Calculated properties

compound; space group; system; method; remark; result; measured
PbGe; F-43m; Bi substituting for Pb, 12.5% Bi; r2SCAN; -; "lattice constant a 6.371 angstrom; average distance from the impurity site to the 4 nearest atoms 2.814 angstrom; ΔV/V (per-atom volumes) 1.231 %"; -
LuRu3C; Cmmm; under +2.4% of biaxial strain in the (110) plane (on the ordered crystal's own axes); optB88-vdW; -; average DOS within approximately ±0.4 eV of the Fermi level 0.840 states/eV per atom; -
InAlO3; R3m; -; PBEsol; -; "lowest optical phonon frequency at Γ (imaginary shown as negative) 179.9 1/cm; ⟨ε_∞⟩ 4.011; mean long-wavelength refractive index 2.003; birefringence (n_e − n_o) -0.068"; -
ScInGa2O6; P-3m1; -; PBEsol; -; electron band mass 0.30 m₀; -
Ga2AlAs3; P3m1; (11-20) facet, t_film = 4.0 Å; HSE06; -; computed E_g^dir 2.510 eV; -
AgCuAl2; P-6m2; (11-20) facet, t_film = 8.5 Å; PBE; doubtful: it includes the strain energy of another functional's geometry; surface energy γ 0.93 J m-2; -
zinc-blende InN; -; (110) facet, t_film = 5.4 Å; PBE; -; "average nearest-neighbor distance ⟨d_NN⟩ 2.112 angstrom; slab thickness between the outermost nuclei 3.689 angstrom; shortest interatomic distance 2.083 angstrom"; -
Ta4SeS; P4mm; -; PBE+D3(BJ); -; "lattice constant a 3.332 angstrom; unit-cell parameter c 9.287 angstrom; calculated density 13.45 g/cm3; average nearest-neighbor distance ⟨d_NN⟩ 2.636 angstrom; mean interlayer distance 9.287 angstrom"; -
GeSi3O8; C2; neutral O interstitial, 24-atom cell, from the pure elements; PBE; -; E_form 1.86 eV; -
FeIn2S4; I41/amd; point defect Cl_S, 1 out of 16; MACE-MPA-0 (machine-learned potential); -; ΔE_sub -0.66 eV; -
GaAl2Sb3; Imm2; (010) surface, 13.0 Å film; LDA; -; CBM depth below vacuum 4.19 eV; -
MoSeTe; P63mc; 2D form, 3 ML; rSCAN; doubtful; E_vac − E_VBM 5.74 eV; -
BiSbS3; Cm; -; HSE06@PBE; -; computed band gap 1.52 eV; -
Ni; Fm-3m; (110) facet, t_film = 7.3 Å; LDA; doubtful: it includes the strain energy of another functional's geometry; surface energy γ 3.40 J m-2; Ni (fcc, Fm-3m): mean surface energy = 2.27 J/m² (best value, extrapolated to 0 K)
MoTaTe4; P-6m2; Sc substituting for Mo, 1 in 4; rev-vdW-DF2; -; "lattice constant a 3.651 angstrom; unit-cell parameter c 13.76 angstrom; average distance from the impurity site to the 6 nearest atoms 2.844 angstrom; ΔV/V (per-atom volumes) 1.531 %"; -
cubic SrF2; Fm-3m; (111) surface, 10.0 Å film; PW91; -; E_vac − E_VBM 7.26 eV; SrF2 (Fm-3m): ionisation energy = 10.96 eV (printed as work function, counted from valence band top)
LiZnSb; P63mc; (11-20) facet, t_film = 6.5 Å; PBE; doubtful: it includes the strain energy of another functional's geometry; surface energy γ 0.47 J m-2; -
CaZnCd2O4; P-42m; -; MACE-MPA-0 (machine-learned potential); -; ΔH_f -1.69 eV/atom; -
marcasite FeTe2; -; (010) facet, t_film = 15.4 Å; PBEsol; doubtful; average DOS within approximately ±0.2 eV of the Fermi level 0.659 states/eV per atom; -
LaCu2InO4; P-1; Sn substituting for In, 1 in 4; AM05; doubtful: it includes the strain energy of another functional's geometry; ΔE_sub 0.82 eV; -
YInScAlN4; Cm; (010) surface, 7.0 Å film; PBE; -; "average nearest-neighbor distance ⟨d_NN⟩ 1.983 angstrom; slab thickness between the outermost nuclei 5.589 angstrom; shortest interatomic distance 1.839 angstrom"; -
ordered Si1.5Ge0.5As2O; P1; -; mBJ; -; electron band mass 0.38 m₀; -
SnTiS4; P-3m1; In substituting for Ti, 1 in 4; MACE-MPA-0 (machine-learned potential); doubtful: it includes the strain energy of another functional's geometry; ΔE_sub 2.96 eV; -
Hf2ZrSi3N8; P1; -; PBE; doubtful; electron band mass 1.05 m₀; -
TiNb2N3; Cmcm; (010) facet, t_film = 7.6 Å; r2SCAN+SOC; -; work function φ 3.82 eV; -
HAlO2; -; sheet; r2SCAN+D3(BJ)-ATM; -; CBM depth below vacuum 0.86 eV; -
InGa3Te4; I-42m; -; PBE; -; "calculated density 5.790 g/cm3; average nearest-neighbor distance ⟨d_NN⟩ 2.897 angstrom; lattice constant a 8.283 angstrom; unit-cell parameter c 6.976 angstrom; mean nearest-neighbour (NN) distance of indium for a coordination number of 4 2.847 angstrom; mean nearest-neighbour (NN) distance of gallium for a coordination number of 4 3.188 angstrom"; -
Si2GeSn; P3m1; (11-20) surface, 6.2 Å film, hydrogen-capped; r2SCAN; -; computed E_g^dir 2.650 eV; -
GaB3Sb3P; R3m; -; MACE-MPA-0 (machine-learned potential); -; bulk modulus 97 GPa; -
C49 TiSi2; -; (100) facet, t_film = 3.5 Å; LDA; -; average DOS within approximately ±0.2 eV of the Fermi level 1.191 states/eV per atom; -
ordered In0.5Ga0.5AlO3; R3; point defect v_In^0, 40 atoms/cell; PBE; -; "average outward displacement of the defect's nearest neighbors 0.097 angstrom; max. displacement of host atoms 0.415 angstrom"; -
NiPdSi2; Pmn21; (100) surface, 6.8 Å film; PET-OMat-S (machine-learned potential); -; surface energy γ 1.36 J m-2; -